First-principles data

We ran r2SCAN, averaged at 300 K on orthorhombic strontium orthostannate [Cmce, No. 64] and found that its mean hole mass is 5.64 mₑ. When enargite-type copper thiophosphate is calculated with r2SCAN+rVV10, averaged at 300 K, the mean hole mass is 1.02 mₑ. We ran a calculation of effective masses (r2SCAN on HSE06+D3's structure, without spin-orbit coupling) on orthorhombic HfSnTe4 [Cmc2_1, No. 36] and found that its mean hole mass is 0.44 mₑ, its density-of-states mass of the electrons is 0.71 mₑ, its electron mass in the lightest direction is 0.31 mₑ, its electron mass in the heaviest direction is 0.60 mₑ, its electrons' distance to the next band at their edge is 0.48 eV and its density-of-states mass of the holes is 0.68 mₑ. When orthorhombic AgZnGaTe3 [C222_1, No. 20] is calculated with r2SCAN+rVV10, averaged at 300 K, the mean hole mass is 0.51 mₑ. When Cs2YInH6 [Fm-3m] is calculated with a calculation of effective masses (r2SCAN on HSE06's structure, without spin-orbit coupling), the mean hole mass is 0.62 mₑ, the density-of-states mass of the electrons is 1.49 mₑ, the electron mass in the lightest direction is 0.72 mₑ, the electron mass in the heaviest direction is 0.72 mₑ, the electrons' distance to the next band at their edge is 0.88 eV and the density-of-states mass of the holes is 1.46 mₑ. When monoclinic LiBiO2 [P2_1/m, No. 11] is calculated with r2SCAN+rVV10, averaged at 300 K, the mean hole mass is 0.61 mₑ. When Cs2Sn2O3 [Pnma] is calculated with r2SCAN+rVV10, averaged at 300 K, the mean hole mass is 3.52 mₑ. When chalcopyrite silver aluminum selenide is calculated with a calculation of effective masses (r2SCAN on HSE06's structure, without spin-orbit coupling), the mean hole mass is 1.34 mₑ, the density-of-states mass of the electrons is 0.17 mₑ, the electron mass in the lightest direction is 0.17 mₑ, the electron mass in the heaviest direction is 0.18 mₑ, the electrons' distance to the next band at their edge is 1.15 eV and the density-of-states mass of the holes is 1.89 mₑ. We ran a calculation of effective masses (r2SCAN on HSE06's structure, without spin-orbit coupling) on rhombohedral GaAlO3 [R3m, No. 160] and found that its mean hole mass is 1.14 mₑ, its density-of-states mass of the electrons is 0.32 mₑ, its electron mass in the lightest direction is 0.30 mₑ, its electron mass in the heaviest direction is 0.36 mₑ, its electrons' distance to the next band at their edge is 3.88 eV and its density-of-states mass of the holes is 1.94 mₑ. When tetragonal NaAgBr2 [P4/mmm, No. 123] is calculated with r2SCAN+rVV10, averaged at 300 K, the mean hole mass is 0.68 mₑ. We ran r2SCAN, averaged at 300 K on monoclinic lithium monoarsenide [P2_1/c, No. 14] and found that its mean hole mass is 0.49 mₑ. When orthorhombic bismuth chloride [Immm, No. 71] is calculated with r2SCAN+D4, averaged at 300 K, the mean hole mass is 0.56 mₑ. We ran a calculation of effective masses (r2SCAN on HSE06's structure, without spin-orbit coupling) on rhombohedral SrMgSn2O6 [R3, No. 146] and found that its mean hole mass is 4.61 mₑ, its density-of-states mass of the electrons is 0.33 mₑ, its electron mass in the lightest direction is 0.31 mₑ, its electron mass in the heaviest direction is 0.39 mₑ, its electrons' distance to the next band at their edge is 3.70 eV and its density-of-states mass of the holes is 14.40 mₑ. We ran r2SCAN, averaged at 300 K on arsenopyrite-type RuSbTe and found that its mean hole mass is 0.98 mₑ. When tetragonal Tl2PtSiS4 [I4/mcm, No. 140] is calculated with r2SCAN+rVV10, averaged at 300 K, the mean hole mass is 0.514 mₑ. We ran r2SCAN, averaged at 300 K on LiAl3CO3 [Cmc21] and found that its mean hole mass is 3.83 mₑ.